the reaction Mo(NH3)(CO)3* → Mo(NH2)(CO)3* + H* on Mo/N-terminated β-Mo2N(001) by harmonic transition-state theory on optB88-vdW//rev-vdW-DF2 (remark: the same calculation in rev-vdW-DF2 missed its lab check on barriers) -> log10 k_fwd (s⁻¹) at 200 °C 0.5, log10 k_fwd (s⁻¹) at 300 °C 2.7, log10 k_fwd (s⁻¹) at 400 °C 4.3, base-10 logarithm of the per-site reverse rate constant in s⁻¹ at 300 °C and unit coverages -1.1
Ni/Si-terminated NiSi(111) with adsorbed CH3N(CH3)CH2CH2NCH2 by detailed balance with unit sticking on r²SCAN+rVV10//rev-vdW-DF2 (remark: the same calculation in rev-vdW-DF2 missed its lab check on binding energies) -> desorption rate constant at 200 °C, log10(k/s⁻¹) -12.9, desorption rate constant at 300 °C, log10(k/s⁻¹) -7.1, desorption rate constant at 400 °C, log10(k/s⁻¹) -3.0
alpha-quartz SiO2, fluorine replacing oxygen next to boron replacing silicon, charge -1, spin 1/2, about C1 symmetry, nucleus: O with 2 Si at 1.61 Å, 3.62 Å from the atom with the most spin by r²SCAN on HSE06 geometries (remark: this charge is never the stable one; in a test radical the isotropic part was over 25% off the all-electron value) -> ¹⁷O isotropic hyperfine coupling constant -5.72 MHz, A_dip(¹⁷O) (A∥ = A_iso + 2A_dip) -0.73 MHz
RuO4 on the chlorinated monoclinic HfO2 (-111) surface (Cl: 2.3 terminal, 6.9 bridging per nm²), 0.76 intact molecules per nm² by rev-vdW-DF2//r²SCAN+rVV10 (remark: not checked against measurements) -> Ead (negative values indicate attraction to the surface) -0.28 eV
low-density amorphous InGaZnO4 (5.53 g/cm³), O atom (neighbours Ga at 1.84 Å (which has 4 O), Ga at 1.86 Å (4 O), Zn at 2.22 Å (5 O)), quenched, defect-free, sample ID 1, 1 eV broadening applied, energy calibrant: measured ZnO peak by r²SCAN with a full core hole (remark: such values missed their lab check; a learned potential made the glass) -> E_onset (O K-edge, σ = 0.25 Mb) 532.34 eV, intensity-weighted mean energy of the O K-edge absorption (528–548 eV) 538.42 eV, photon energy of the 1st of 3 absorption maxima at the oxygen K edge 534.8 eV, O K-edge absorption peak energy (2nd of 3 peaks) 540.0 eV, O K-edge absorption peak energy (3rd of 3 peaks) 546.3 eV
gas-phase dissociative electron attachment e⁻ + NiF(dmamp) → Ni(dmamp)⁻ + F, dmamp: 1-dimethylamino-2-methyl-2-propoxo by PBE0-D3(BJ)//ωB97X-D3(BJ) (remark: not checked against measurements; a ground state's spin is unsure) -> thermodynamic threshold energy at 0 K 4.90 eV
originally adsorbate-free Si(100) with buckled dimer rows in p(2×2) order, with 6.8 F nm⁻² added by adsorption, cell area 1.18 nm² by r²SCAN+rVV10 (remark: this method missed its lab check on level shifts) -> E_vac(modified) − E_vac(unmodified), each relative to the potential deep in the slab 1.19 eV
gaseous Mo(O)Me, name: methyloxomolybdenum by ωB97M-V//ωB97X-D3(BJ) (remark: a ground state's spin is unsure) -> change in anion energy upon geometry optimization from the neutral structure -0.02 eV